{"formula": "Mn-Fe compound MnFe", "sg": "P-6m2, no. 187", "case": "(11-20) surface plane, 8.5-Å-thick slab", "xc": "GGA-PBEsol", "remark": "doubtful", "surface formation energy [J/m^2]": 3.48}